Compound & System & Method & Remark & Binding energy (positive if bound) relative to interstitial F 5.1 Å into the amorphous Al2O3 (Fermi level at the CBM of Ge) [eV] \\
\hline
an O vacancy with added F near the interface of Al2O3 on Ge(001) & 0.4 Å into the amorphous Al2O3 from interface 1, the upper (001) face of Ge against Al2O3 & DFT-r2SCAN & one site in one model; includes a wider rearrangement of the stack; its depth differs with its charge; not checked against measurements & 0.72 \\